DFT-PBEsol predicts that the neutral Te self-interstitial in Sc2TeSe (R-3m, no. 166) (28 atoms per supercell, pure elements as reference) has a defect formation energy of 3.8 eV. DFT (LDA) predicts that a neutral K vacancy in CsKNiC4N4 (C2/c) (44-atom cell, from the pure elements) (remark: doubtful: it includes the strain energy of another functional's geometry) has a defect formation energy of 5.0 eV. DFT-PBEsol predicts that a neutral B monovacancy in ZnB2CrO6 (R-3, no. 148) (40 atoms per supercell, pure elements as reference) has a defect formation energy of 5.1 eV. SevenNet-l3i5 (machine-learned potential) predicts that a neutral H vacancy (site 1 of 2) in H3CuZnO3Cl (P21/m) (36-atom cell, from the pure elements) has a defect formation energy of 1.6 eV. DFT-PBEsol predicts that a neutral Te monovacancy (site 2 of 2) in a sheet of In8Te2Se3S3 (32 atoms per supercell, pure elements as reference) has a defect formation energy of 1.4 eV. SG4 predicts that a neutral Nb monovacancy (next to 1 Pd and 7 Ta) in PdNb6Ta5 (Immm, no. 71) (24 atoms per supercell, pure elements as reference) (remark: doubtful: it includes the strain energy of another functional's geometry) has a defect formation energy of 3.6 eV. DFT-HSE06 predicts that a neutral O monovacancy (2-fold site) in FeNaGe2O6 pyroxene (40 atoms per supercell, pure elements as reference) (remark: not the ground state; doubtful: it includes the strain energy of another functional's geometry) has a defect formation energy of 3.4 eV. DFT-r2SCAN predicts that a neutral Pd-on-La antisite defect in InPd3La2Si4 (P-4m2, no. 115) (30 atoms per supercell, pure elements as reference) has a defect formation energy of 4.0 eV. PET-OMat-S (machine-learned potential) gives the neutral S self-interstitial in Zn4Cd3S7 (Cm, no. 8) (28 atoms per supercell, pure elements as reference) a defect formation energy of 1.6 eV. PET-OMat-S (machine-learned potential) gives a neutral In-on-Sc antisite defect (site 2 of 3) in InSc6YN8 (P4/mmm, no. 123) (32 atoms per supercell, pure elements as reference) a defect formation energy of 4.6 eV. MS-PBEl gives a neutral Ti-on-Te antisite defect (site 6 of 7) in TiZr3SeTe7 (P3m1, no. 156) (36 atoms per supercell, pure elements as reference) (remark: doubtful: it includes the strain energy of another functional's geometry) a defect formation energy of 3.5 eV. DFT-PBEsol predicts that a neutral Sc-on-Mo antisite defect (next to 6 Mo and 2 Sc) in Mo5Sc (Cmmm, no. 65) (36-atom supercell, Sc-rich conditions) has a defect formation energy of 0.7 eV. PET-OMAD-S (machine-learned potential) gives a neutral Sc-on-Hf antisite defect (site 2 of 3) in Hf5Sc3N8 (R-3m, no. 166) (32 atoms per supercell, pure elements as reference) a defect formation energy of -0.5 eV. DFT-r2SCAN predicts that a neutral Rb vacancy (6-fold site) in Rb4IrO4 (C2/m) (36-atom cell, from the pure elements) has a defect formation energy of 2.1 eV. WC gives a neutral Pt-on-Al antisite defect in AlCu3Pt (R3m, no. 160) (35 atoms per supercell, pure elements as reference) (remark: doubtful: it includes the strain energy of another functional's geometry) a defect formation energy of -1.6 eV. r2SCAN+D3(BJ) predicts that a neutral N interstitial in Sn3IrCa3 (P-1, no. 2) (28 atoms per supercell, pure elements as reference) (remark: doubtful: it includes the strain energy of another functional's geometry) has a defect formation energy of 0.2 eV.